Formula & Symmetry & System & Theory & Mean outward NN displacement Δr around the defect [angstrom] & Maximum host-atom displacement [angstrom] \\
\hline
Hf5Ta2C7 & C2/m, no. 12 & neutral C vacancy (site 4 of 4), cell size N_atoms = 42 & r2SCAN & 0.094 & 0.095 \\
Cd6ZnTe7 & R3m, no. 160 & neutral Cd vacancy (site 5 of 6), cell size N_atoms = 42 & PBEsol & -0.303 & 0.380 \\
Ca2Ag5Zn5 & Pmmm, no. 47 & neutral Ca vacancy (next to 10 Ag and 8 Zn), cell size N_atoms = 24 & r2SCAN & -0.006 & 0.091 \\
MnCoGa2 & P4/mmm, no. 123 & neutral Co vacancy, cell size N_atoms = 32 & PBEsol & -0.033 & 0.068 \\